Within GGA-PBEsol, RuTa₂ in No. 139 is found to have an average DOS within approximately ±0.2 eV of the Fermi level of 0.874 states/eV per atom, a mean carrier speed at the Fermi energy of 3.912 10⁵ m/s, an isotropically averaged Drude plasma energy of 5.790 eV, a bare in-plane plasma frequency ωp,ab of 6.178 eV, a Drude plasma frequency for light polarized along c of 4.925 eV and a product of resistivity and electron mean free path, averaged over directions of 7.968 10⁻¹⁶ Ω m².
Within rev-vdW-DF2, S₅SeTi₃ in No. 146 is found to have an average DOS within approximately ±0.2 eV of the Fermi level of 0.185 states/eV per atom.
Mo₂Ta₃Ti in No. 123 was studied in GGA-PBEsol, where its average DOS within approximately ±0.2 eV of the Fermi level equals 1.125 states/eV per atom, its G_Hill equals 68.29 GPa, its Young's modulus (Voigt–Reuss–Hill average) equals 184.3 GPa, its C11 equals 347.8 GPa, its C12 equals 124.0 GPa and its C13 equals 149.5 GPa.
Within r2SCAN+D3(BJ), NbSSe₃W in No. 156 ((0001) biaxial strain, ε = +0.8%) is found to have an average DOS within approximately ±0.2 eV of the Fermi level of 0.511 states/eV per atom, an energy relative to the unstrained structure of 1.877 meV per atom and an avg. in-plane stress (+ = tension) of 1.831 GPa.